We ran HSE06 on the Ga vacancy adjacent to a Zn antisite on the Ga site in Ga1 In1 O4 Zn1 in P2/m, #10 (with its cations ordered, net spin 3 μB at charge +1 and 2 μB at charge 0, in a metastable form at charge +1) (remark: the same atoms are lower as another defect; the carrier changes its orbital on the way; such barriers missed their lab check, and real ones can be far lower) and found that its nonradiative electron capture barrier in the Marcus approximation, charge state +1 before capture is 1.02 eV and its Marcus hole-capture barrier, q = 0 is 0.04 eV.

When a free-standing (-201) nanosheet of β-Ga2O3 (C2/m) containing 6 layers of cations (indexed on a 12.2 × 3.0 × 5.8 Å cell, 2×1 cell, with 2 × (O added as a peroxide) on each face per 45 Å² cell) is calculated with r2SCAN+rVV10 (remark: not checked against measurements), the mean effective coordination number CN_eff for cation plane 1 from the top surface and its counterpart from the bottom surface is 4.6, the mean effective coordination number CN_eff for cation plane 2 from the top surface and its counterpart from the bottom surface is 4.4 and the mean effective coordination number CN_eff for cation plane 3 from the top surface and its counterpart from the bottom surface is 4.9.

We ran rev-vdW-DF2 on the dissociation step Mo(HBr)NBr3(ad) → MoNBr3(ad) + HBr(ad) on β-Mo2N(001) with mixed Mo/N termination (remark: this method puts whole depositions too far uphill) and found that its energy of reaction with all species adsorbed separately is -0.20 eV.

When a gain peak (mostly the O-H stretch of OH bonded to Si) in the infrared difference spectrum (after less before, reacting groups only, field normal to the surface, 20 cm-1 line width) of the step O-SiMe3* + WF6 → O-WF5* + SiMe3F (earlier: SiMe3(NMe2) binds at O-H and loses NMe2 as HNMe2) on α-cristobalite SiO2(101) surface with 4.9 single silanol groups per nm² (1.6 nm² cell) is calculated with r2SCAN+rVV10 (remark: such values missed their lab check in r2SCAN+rVV10; the product may have lower forms), the harm. freq. is 3837 cm-1.

When a free-standing 1.2 nm thick (11-20) film of Ni2Al3 in P-3m1 (6 atomic layers, 300 K, current along [1-100]) is calculated with PBEsol on rescaled r2SCAN geometries (remark: not checked against measurements), the ballistic Landauer conductance per width is 8.83 G₀/nm, the Sharvin conductance per unit cross section GSh/A is 0.570 ×10¹⁵ S/m², the ballistic conductance per unit area normalised by its bulk value is 0.942 and the CRTA conductivity divided by the bulk value at identical τ is 0.625.

We ran HSE06 on an O vacancy in a TiN(001)/monoclinic ZrO2(010)/TiN(001) stack (9.9 Å from the electrode's outer plane at interface 2, in the monoclinic ZrO2, at a site bonded to 3 Zr, 9.2×10¹³ per cm²) (remark: one site in one model; not checked against measurements) and found that its scavenging energy to move this site's O into the electrode (negative if favourable) (on an inner site of the electrode's N in its middle plane, which is pushed towards the interface or into it) is 7.88 eV.

When interstitial N in Hf1 O4 Zr1 in Pc, #7 (net spin 1 μB at charge 0 and 0 μB at charge -1) is calculated with HISS + one-dimensional multiphonon theory with HSE06 coupling (remark: one vibration describes it poorly; the host also self-traps holes; other routes probably dominate; depends on where the coupling is taken; such values missed their lab check badly, and real capture can be far faster), the hole-capture cross section of the -1 charge state at 300 K, direct multiphonon process is 9.5e-18 cm².

When interstitial As in cubic Y2O3 in Ia-3, #206 (in the lowest form on its migration path) is calculated with HSE06 (remark: not checked against measurements), the P_min (q = +3, EF at VBM), lowest principal value of the elastic dipole tensor Pij (P > 0 for expansion) is 8.7 eV, the median eigenvalue of Pij for q = +3 and EF = Ev (positive = lattice expansion) is 8.7 eV and the largest elastic dipole eigenvalue at charge +3, Fermi energy at the valence-band maximum (positive if the lattice expands) is 18.6 eV.

When the removal of one surface atom as SiF(g) on Si(111) with a full OH monolayer on the surface Si atoms, after 5.2 nm⁻² of the OH have been replaced by F (1.15 nm² cell) is calculated with RPBE//r2SCAN+rVV10 (remark: not checked against measurements; an upper bound), the removal energy at the easiest site found, with any ligands taken from the surface is 4.99 eV.

We ran HSE06 on interstitial W in Mg1 Se8 Zn7 in F-43m, #216 (an ordered alloy) (remark: a lower state may be missing; this method missed its lab check on levels) and found that its ZPL energy for electron capture by the +3 charge state is 1.60 eV, its reorganisation energy λ for electron capture by a centre of charge +3 is 0.29 eV, its mean energy of the phonons coupled to electron capture by a center of charge +3 is 22 meV, its Huang–Rhys factor S (lower bound, electron capture, q = +3) is 13.3, its classical barrier height Eb for radiationless electron capture at defect charge +3 is 1.45 eV and its free-to-bound emission peak (radiative electron capture, initial q = +3) is 1.31 eV.

We ran HSE06 on r2SCAN geometries on an H atom (neighbours Zn at 1.69 Å (which has 2 O), In at 1.84 Å (4 O); nearest O at 2.78 and 2.79 Å) at an O vacancy holding one H (charge 0; as H on metal; the missing O was bonded to 2 In and 1 Zn; nearest metals Zn at 1.8 Å, In at 2.2 Å, In at 2.3 Å, Zn at 2.9 Å and Ga at 3.5 Å) in amorphous 2:1:2 indium-gallium-zinc oxide (remark: not checked against measurements; a learned potential made the glass; it may ionize in a larger cell; this form is never the stable one in HSE06) and found that its A_iso(¹H) is 28.4 MHz, its principal value of A(¹H) with the smallest magnitude is 21.4 MHz, its ¹H hyperfine interaction along the principal axis of second-strongest coupling is 21.6 MHz and its principal ¹H hyperfine coupling constant of greatest magnitude is 42.2 MHz.

We ran r2SCAN+rVV10 on OH on Se's site in free-standing monolayer GeSe (puckered) (remark: not checked against measurements) and found that its formation energy when neutral (from O2 gas, H2 gas and solid Se) is -0.85 eV.

We ran PBEsol at r2SCAN's lattice on Si replacing Ga adjacent to Fe replacing Ga in Ga1 N1 (charge 0, C1 symmetry) and found that its mean Si–N distance (defect Si to 4 N neighbours) is 1.785 Å.

We ran RPBE on N diffusion along the coincidence interface of Ru(0001) with Si-terminated 3C-SiC(111) (matched at 4:3 surface cells, rotated by 30°, SiC strained by 1.4% and 1.4%) (remark: the same calculation in r2SCAN missed its lab check; an idealized interface) and found that its Q ∥ [2-1-10] (incl. any defect formation) is 1.69 eV, its Q ∥ [01-10] (incl. any defect formation) is 1.69 eV, its minimum activation energy over directions, referenced to bulk diffusion is 0.81 eV and its Qgb − Qv + E_seg (minimum over directions, E_seg < 0 for segregation) is -0.97 eV.

When zinc blende AlN with Zn on 4.17% of the cation sites and Sn on 4.17% of the cation sites (stress-free, one quasi-random Al44Zn2Sn2N48 cell) is calculated with r2SCAN+rVV10, the average Bader charge of Al is 2.49 e, the average Bader charge of Sn is 2.00 e, the average Bader charge of Zn is 1.07 e and the average Bader charge of N is -2.41 e.

When the removal of one surface atom as H2O(g) on HF/hydroxylated m-ZrO2(001), θ(HF) = 1.9 nm⁻², bridging OH before adsorption 7.5 nm⁻² (1.07 nm² cell) is calculated with rev-vdW-DF2//r2SCAN+rVV10 (remark: not checked against measurements; an upper bound), the removal energy at the easiest site found, with any ligands taken from the surface is 1.09 eV.

When an interstitial N2 in amorphous InGaZnO_x (In:Ga:Zn = 2:1:1) (at a site beside a void where it rests at charge 0 as an N2 molecule, with N bonded to In at 2.51 Å, and N bonded to Zn at 2.38 Å, In at 2.62 Å, Fermi level at the conduction band minimum, against N2 gas) is calculated with HSE06 (remark: a learned potential made the glass; not checked against measurements; without dispersion; one site in one model), the energy required to form the defect in charge state 0 is 1.62 eV.

We ran rev-vdW-DF2 on RuCl2(CO)3 adsorbed on the Al-terminated (100) face of RuAl after preadsorption of 1.9 CH3CH(CH2)CH3 species per nm² (1.07 nm² cell) (remark: it may split as it lands) and found that its net atoms-in-molecules (AIM) charge of the adsorbate is -1.81 e, its ΔΦ_ads is 0.75 eV and its highest adsorbate normal-mode frequency (harmonic approximation) is 2022 cm-1.

When the etch step (*N)2SiF2 + HF(g) → (*N)SiF3 + *NH (HF breaking the Si-N back bond, with a neighbouring group of the surface as the proton's relay; once the site has reacted with 1 HF) on amorphous Si3N4 slab bearing 4.3 NH2 and 4.3 NH per square nanometer of surface (at the Si that starts bonded to F at 1.59, F at 1.60, N at 1.72 and N at 1.73 Å, whose 1.73 Å bond breaks, 1.16 nm² cell) is calculated with transition-state theory on rev-vdW-DF2//r2SCAN+rVV10 (remark: r2SCAN+rVV10 missed its lab check on barriers; its edge-sharing tetrahedra may be unusually reactive; one patch of a glass that a learned potential made; one site of one small amorphous model; the surface is metastable, as it has a lower form), the log10 of the rate of passage through the TS in s⁻¹ per free site from the gas-phase reactant at 1 Torr and 250 °C is -0.2, the log10 of the rate of passage through the TS in s⁻¹ per free site from the gas-phase reactant at 1 Torr and 600 °C is 1.3, the log10 of the forward rate constant (s⁻¹) at 25 °C, starting from the adsorbed reactant is -5.1, the log10 of the forward rate constant (s⁻¹) at 250 °C, starting from the adsorbed reactant is 2.9 and the log10 of the forward rate constant (s⁻¹) at 600 °C, starting from the adsorbed reactant is 7.1.

We ran r2SCAN on dissolved Mn in RuTi in Pm-3m (rich limits set by the pure elements or spontaneous vacancies, ignoring other compounds) (remark: this method missed its lab check; this route is in doubt) and found that its equilibrium Ea for Ru-vacancy-assisted diffusion from the ground-state site, Ru-rich is 8.81 eV and its equilibrium activation energy for diffusion by the Ru vacancy mechanism, relative to its most stable site (Ti-rich limit) is 5.45 eV.

We ran PBEsol on r2SCAN geometries on Ca replacing Al in Al3 Nb1 in I4/mmm, #139 (the lowest of the inequivalent sites) (remark: not checked against measurements) and found that its dissolution energy of Ca with elemental bulk Ca and Al as reference states is 2.34 eV.

When gaseous TeH(NHtBu) (name: (tert-butylamido)hydridotellurium) is calculated with PBE0-D3(BJ)//ωB97X-D3(BJ) (remark: not checked against measurements), the IE_v is 8.20 eV, the adiabatic EA (anion relaxes to weakly associated fragments) is 0.56 eV and the VDE (fragmented anion, loosely held together) is 2.39 eV.

When F-43m ZnTe containing 2.8×10²⁰ cm⁻³ of Al_Zn defects (1.56% of Zn sites) (periodic array of neutral dopants, at the undoped r2SCAN+rVV10 lattice, no spin-orbit coupling) is calculated with TASK on r2SCAN geometries (remark: not checked against measurements), the CBM-referenced L-valley energy of the dopant-free host is 0.262 eV and the doping shift ΔEL − ΔEc of the CB valley at L relative to the band edge is -0.014 eV.

We ran r2SCAN+rVV10 on (La, Sc) co-substituted perovskite BaTiO3 (1 La on Ba sites and 1 Sc on Ti sites per 8 formula units) (one quasi-random cell, stress-free, space group R3m, pseudocubic axes a ≤ b ≤ c) (remark: not checked against measurements; includes local shifts around the defects) and found that its mean polar off-centring of titanium along the a axis is 0.094 Å, its mean polar displacement Δ_Ti along b is 0.094 Å and its avg. Ti polar shift ∥ c is 0.094 Å.